DFT results

Compound, System, Method, Remark, ¹⁷O QCC (C_Q) [MHz], Quadrupole asymmetry parameter η
amorphous phase of InGaZnO₄ (270 K/ps quench), "O atom (bonded to 1 In and 3 Zn; 3.99 Å from the defect) at interstitial H (charge -1; as a hydroxyl; nearest metals Zn at 2.4 Å, Ga at 2.4 Å, Ga at 2.8 Å, Ga at 3.4 Å and Ga at 3.6 Å)", r2SCAN, "such values missed their lab check; a learned potential made the glass; metals trap two of the electrons, and in HSE06 such forms are almost never as stable as charge +1; includes a lasting rearrangement of the glass", -2.62, 0.31